{"compound": "Pb₄STeSe₂", "space_group": "No. 123", "method": "SCAN", "calculated band gap [eV]": 0.3}
{"compound": "hafnium nickel phosphide HfNi₄P₂", "space_group": "No. 136", "system": "(001) slab, 3.5 Å film", "method": "HSE06 hybrid DFT", "remark": "doubtful", "calculated band gap [eV]": 0.2}
{"compound": "vanadium cadmium bromide V₂CdBr₆", "space_group": "No. 12", "system": "2D form, 2 layers", "method": "HSE06+D3", "remark": "not the ground state", "calculated band gap [eV]": 3.3}
{"compound": "MgGa", "space_group": "P-6m2", "system": "(11-20) surface, 7.9 Å film", "method": "r2SCAN+SOC", "calculated band gap [eV]": 0.0}
{"compound": "ordered WSe₀.₅Te₁.₅", "space_group": "No. 8", "method": "HSE06 hybrid DFT", "calculated band gap [eV]": 1.3}
{"compound": "manganese aluminum", "space_group": "No. 123", "system": "(101) slab, 8.5 Å film", "method": "HISS", "calculated band gap [eV]": 0.0}
{"compound": "CaIn2TeS3", "space_group": "C2", "method": "r2SCAN meta-GGA", "calculated band gap [eV]": 2.0}
{"compound": "zirconium niobium nitride Zr₃Nb₂N₅", "space_group": "No. 12", "system": "(100) slab, 9.2 Å film", "method": "r2SCAN+D3(BJ)-ATM+SOC", "calculated band gap [eV]": 0.0}
{"compound": "In₂Ga₂P₃As", "system": "(112̄0) surface slab, about 10 Å thick (on the ordered crystal's own axes), with N for the outermost As", "method": "HISS", "calculated band gap [eV]": 2.2}
{"compound": "thortveitite-type Sc2Ge2O7", "space_group": "C2/m", "system": "(110) surface, 15.4 Å film", "method": "HSE06 hybrid DFT", "calculated band gap [eV]": 5.9}
{"compound": "Ni₃Au₂CuSn₆ intermetallic", "space_group": "No. 164", "system": "(101̄0) slab, 7.0 Å film", "method": "DFT-LDA", "calculated band gap [eV]": 0.0}
{"compound": "Fe3CoNi", "space_group": "P4mm", "system": "(110) surface, 6.9 Å film", "method": "HSE06 hybrid DFT", "calculated band gap [eV]": 0.0}
{"compound": "zirconium gold carbide Zr₂AuC", "space_group": "No. 63", "system": "(100) slab, 8.1 Å film", "method": "HSE06 hybrid DFT", "calculated band gap [eV]": 0.0}
{"compound": "MnPt3Cu", "space_group": "Cmcm", "method": "AM05", "remark": "not the ground state", "calculated band gap [eV]": 0.0}
{"compound": "chalcopyrite zinc tin nitride", "system": "(110) slab, 6.7 Å film", "method": "HSE12", "calculated band gap [eV]": 1.9}
{"compound": "Cu₂AlBS₄", "space_group": "No. 5", "method": "PBEsol+D3", "calculated band gap [eV]": 1.8}
{"compound": "L12 NbRh₃", "system": "(111) slab, 11.1 Å film", "method": "HSE06 hybrid DFT", "calculated band gap [eV]": 0.0}
{"compound": "zinc cadmium mercury telluride Zn₃Cd₂HgTe₆", "space_group": "No. 8", "method": "GW (G0W0@HSE06)", "calculated band gap [eV]": 1.7}
{"compound": "palladium gold tin antimonide PdAuSnSb", "system": "(112̄0) surface slab, about 8 Å thick, with Pb for the outermost Sn", "method": "HSE06 hybrid DFT", "calculated band gap [eV]": 0.0}
{"compound": "platinum tin molybdenum sulfide PtSnMoS₆", "space_group": "No. 149", "system": "2D form, 1 layer", "method": "HSE12s", "calculated band gap [eV]": 0.6}
{"compound": "CoPt2Ni3", "space_group": "P3m1", "system": "(11-20) surface, 3.9 Å film", "method": "DFT (PBEsol)", "calculated band gap [eV]": 0.0}
{"compound": "Sc3Ru2Co", "space_group": "Cmmm", "system": "(010) surface, 19.9 Å film", "method": "r2SCAN meta-GGA", "calculated band gap [eV]": 0.0}
{"compound": "MnFe₄Co intermetallic", "space_group": "No. 156", "system": "(112̄0) slab, 3.6 Å film", "method": "HSE06 hybrid DFT", "remark": "doubtful", "calculated band gap [eV]": 0.0}
{"compound": "magnesium cadmium mercury oxide MgCd₂Hg₂O₅", "space_group": "No. 12", "method": "optPBE-vdW", "calculated band gap [eV]": 0.0}
{"compound": "calcium iridium phosphide CaIrP", "space_group": "No. 109", "system": "(100) slab, 8.3 Å film", "method": "r2SCAN+SOC", "calculated band gap [eV]": 0.0}
{"compound": "rubidium gallium iodide Rb₄GaI₅", "space_group": "No. 79", "method": "HSE06 hybrid DFT", "calculated band gap [eV]": 4.1}
{"compound": "Ag2AlBO4", "space_group": "I-4", "system": "(100) surface, 12.0 Å film", "method": "HSE06 hybrid DFT", "calculated band gap [eV]": 2.3}
{"compound": "silver tantalum niobium oxide Ag₂TaNbO₆", "space_group": "No. 123", "method": "DFT (PBEsol)", "calculated band gap [eV]": 1.6}
{"compound": "MnPdTe4", "space_group": "P2/m", "method": "HSE06 hybrid DFT", "calculated band gap [eV]": 0.0}
{"compound": "red lead", "space_group": "No. 55", "measured": "Pb3O4 (red lead, P42/mbc): band gap = 2.14 eV", "method": "HSE06 hybrid DFT", "calculated band gap [eV]": 1.8}
{"compound": "cesium potassium gold arsenide Cs₃K₂AuAs₂", "system": "(112̄0) surface slab, about 9 Å thick (on the ordered crystal's own axes), with Ag for the outermost Au", "method": "HISS+SOC", "calculated band gap [eV]": 0.7}
{"compound": "gold tin arsenide AuSnAs", "space_group": "No. 5", "system": "(100) slab, 16.7 Å film", "method": "HISS", "calculated band gap [eV]": 0.0}